crystal, symmetry, system, functional, remark, log10 of the diffusion coefficient in m²/s at 100 °C, log10 of the diffusion coefficient in m²/s at 400 °C, log10 of the diffusion coefficient in m²/s at 800 °C, "effective activation energy of diffusivity, −kB d(ln D)/d(1/T), at 400 °C [eV]", log₁₀ of the diffusivity prefactor in m²/s at 400 °C
TiSi2, Fddd, "O_i diffusion, slowest direction [010], axes chosen so that a < b < c", PBEsol + harmonic transition-state theory on rescaled r²SCAN geometries and vibrations, not checked against measurements; reaching this path from the most stable site may cost more, -13.6, -10.5, -9.1, 0.51, -6.7